Simulation summary

Within r2SCAN, the strontium lanthanum yttrium sulfide SrLa₂YS₄ in P2/m is found to have a mean Bader atomic volume of strontium of 17.7 Å3, a mean Bader atomic volume of lanthanum of 23.1 Å3, a mean Bader atomic volume of yttrium of 16.0 Å3 and a mean Bader atomic volume of sulfur of 29.4 Å3.
Within r²SCAN+rVV10, FrYMnSe3 in Cmcm is found to have a total magnetic moment per atom of 0.0 μ_B/atom.
the lanthanum zinc oxide La₄Zn₂O in I4/mmm was studied in r2SCAN, where its absolute value of eQV_zz/h at the oxygen nucleus equals 1.80 MHz and its max. NQR freq. (O) equals 0.539 MHz.
C₁₀H₂₁Br₂N₃ in P2₁ was studied in HSE06, where its calculated band-gap energy equals 5.2 eV.
MgRhZn₂ intermetallic in P4/mmm was studied in r2SCAN, where its absolute value of eQV_zz/h at the zinc nucleus equals 11.2 MHz and its max. NQR freq. (Zn) equals 3.32 MHz.
EuSHBr in P6₃mc was studied in r²SCAN+rVV10, where its μ_0M_s equals 0.79 T.
Within r²SCAN+U, the cesium thallium nickel fluoride Cs₂TlNi₂F₇ in I4/mmm is found to have an electron effective mass for density of states calculations of 6.1 m_e, a CB effective density of states at 300 K of 3.8e+20 per cm³, an energy separation to the next conduction band of the same spin of 0.00 eV, a hole effective mass m_p* of 2.3 m_e, a m_h* (DOS) of 5.2 m_e and a hole effective density of states (Nv) at 300 K of 3e+20 per cm³.
Within r2SCAN, Ba3Zn2Ge3 in Cmcm is found to have an intraband plasma frequency of 0.74 eV, a v_F,rms of 4.97 ×10⁵ m/s, a resistivity–mean free path product (ρλ) of 512 ×10⁻¹⁶ Ω m², a minimum plasma energy ħω_p of 0.39 eV, a ħω_p (max) of 1.10 eV and a best-axis ρλ of 271 ×10⁻¹⁶ Ω m².
Within r2SCAN, Cu₃Sn₄ intermetallic in R3̄m is found to have an interband contribution to ε_2 at 3 eV of 8.7 and an interband contribution to ε_2 at 5 eV of 5.7.
MgPd₄Ga₃ intermetallic in R3 was studied in r2SCAN, where its second-order elastic constant C11 equals 194 GPa, its second-order elastic constant C12 equals 114 GPa, its second-order elastic constant C13 equals 115 GPa, its second-order elastic constant C33 equals 167 GPa, its second-order elastic constant C44 equals 45.7 GPa and its second-order elastic constant C14 equals -4.3 GPa.
Within r2SCAN, Eu2MgNpO6 in P-1 is found to have a NN Mg–O separation of 2.05 Å, a NN Np–O separation of 2.08 Å and a NN Eu–O separation of 2.41 Å.
Rb2TlMoBr6 in Pmmn was studied in r²SCAN+U+rVV10, where its 4p orbital population per Rb atom (occupied states) equals 6.0, its band center ε_4p − E_VBM of occupied Rb states equals -9.80 eV, its 6s orbital population per Tl atom (occupied states) equals 1.9, its band center ε_6s − E_VBM of occupied Tl states equals -3.44 eV, its 6p orbital population per Tl atom (occupied states) equals 0.9 and its 4d orbital population per Mo atom (occupied states) equals 4.6.
C₂₆H₂₄N₂O₆ in P1̄ was studied in r²SCAN+rVV10, where its V/N equals 9 Å3/atom.
Ni₅RuZn₆ intermetallic in Cmmm was studied in r2SCAN, where its bulk resistivity times mean free path along the axis where the product is largest equals 14.6 ×10⁻¹⁶ Ω m².
Within r2SCAN, Ni₂SbTe₃ in C2/m is found to have a second-order elastic constant C44 of 11.0 GPa, a second-order elastic constant C55 of 10.6 GPa, a second-order elastic constant C66 of 33.2 GPa, a second-order elastic constant C15 of 4.9 GPa, a second-order elastic constant C25 of -4.6 GPa and a second-order elastic constant C35 of 0.3 GPa.
Within r2SCAN, the magnesium cobalt silicide Mg₂Co₃Si in R3̄m is found to have a mean Bader atomic volume of magnesium of 5.5 Å3, a mean Bader atomic volume of cobalt of 16.9 Å3 and a mean Bader atomic volume of silicon of 17.8 Å3.
Within r²SCAN+SOC, the rubidium thallium selenide RbTlSe₃ in Cmc2₁ is found to have a hole-band spin splitting of 10 meV, a valence-band spin-splitting constant of 0.18 eV Å and a spin splitting of the conduction band of 19 meV.
Within r2SCAN, Zr4Pt2In5 in P2/m is found to have a mean Bader atomic volume of zirconium of 15.8 Å3, a mean Bader atomic volume of platinum of 23.2 Å3 and a mean Bader atomic volume of indium of 25.2 Å3.
Nb₂W₅ intermetallic in R3̄m was studied in r2SCAN, where its closest W–W contact distance equals 2.69 Å and its NN Nb–W separation equals 2.77 Å.
Within r2SCAN, MgCrRh₂ intermetallic in P4/mmm is found to have a maximum integrated spin magnetization within an atomic sphere of 3.00 μB.
Within r2SCAN, Sr₂Au₂Ga₃ intermetallic in C2/m is found to have a hyperbolic spectral bandwidth Δ(ħω) of 0.00 eV and an interband ε_2 averaged over 800–2500 nm of 35.
Within r2SCAN, Hf₂FeAl intermetallic in P4/mmm is found to have an interband contribution to ε_2 at 3 eV of 24 and an interband contribution to ε_2 at 5 eV of 10.
Within r2SCAN, Zr₇Ir₃ intermetallic in P6₃mc is found to have an intraband plasma frequency of 1.73 eV, a v_F,rms of 1.70 ×10⁵ m/s, a resistivity–mean free path product (ρλ) of 29.4 ×10⁻¹⁶ Ω m², a minimum plasma energy ħω_p of 1.67 eV, a ħω_p (max) of 1.76 eV and a best-axis ρλ of 29.3 ×10⁻¹⁶ Ω m².
Within r2SCAN, MgPd₄Sn₅ intermetallic in C2/m is found to have an intraband plasma frequency of 4.63 eV, a v_F,rms of 6.96 ×10⁵ m/s, a resistivity–mean free path product (ρλ) of 17.0 ×10⁻¹⁶ Ω m², a minimum plasma energy ħω_p of 4.44 eV, a ħω_p (max) of 4.76 eV and a best-axis ρλ of 15.9 ×10⁻¹⁶ Ω m².
Within r²SCAN+rVV10, Cd3AsBrCl2 in Pm is found to have an electron effective mass for density of states calculations of 0.20 m_e, a CB effective density of states at 300 K of 2.3e+18 per cm³, a gap to the next-higher conduction band of 1.30 eV, a hole effective mass m_p* of 0.39 m_e, a m_h* (DOS) of 1.0 m_e and a hole effective density of states (Nv) at 300 K of 2.5e+19 per cm³.
Within r2SCAN, the manganese indium gallium carbide Mn₄InGaC₂ in P6̄m2 is found to have a mean Bader effective charge Q_B of Mn of 0.83 e, a mean Bader effective charge Q_B of In of -0.22 e, a mean Bader effective charge Q_B of Ga of -0.31 e and a mean Bader effective charge Q_B of C of -1.39 e.
Fe₂CoAl intermetallic in Pmmm was studied in r2SCAN, where its ε_1 at 633 nm equals -3.1 and its absorptive part ε_2 of the complex permittivity for 633 nm light equals 17.
Within r²SCAN+rVV10, the rubidium cerium mercury telluride RbCeHgTe₃ in Cmcm is found to have a maximum integrated spin magnetization within an atomic sphere of 1.05 μB and an energy of the lowest competing magnetic order relative to the lowest altermagnetic order of -1.2 meV per magnetic atom.
Within r2SCAN, Sr2LaGa4 in Immm is found to have a mean Bader atomic volume of strontium of 23.0 Å3, a mean Bader atomic volume of lanthanum of 25.2 Å3 and a mean Bader atomic volume of gallium of 31.1 Å3.
Within r2SCAN, the calcium indium germanide Ca₅In₄Ge in P4/mmm is found to have a bulk modulus K of 40 GPa.
Within r2SCAN, MoNi4Pt4 in I4/mmm is found to have a magnitude of the Ni spin magnetic moment with spin-orbit coupling of 0.63 μB and a total m_s (with SOC) of 2.57 μB per formula unit.
Zn₄B₂S₆O₂₅ in P3̄ was studied in r2SCAN, where its second-order elastic constant C15 equals -0.5 GPa.